r²SCAN predicts that CoNi4H (P2/m) has a formation energy per atom of 0.0 eV per atom.
r²SCAN gives Li6Hg3In (P2_1/m) a formation energy per atom of -0.3 eV per atom.
r²SCAN predicts that ZnZrNb2O8 (P2) has a formation energy per atom of -2.9 eV per atom.
r²SCAN predicts that AuBe2 (Fd-3m) has a formation energy per atom of -0.1 eV per atom.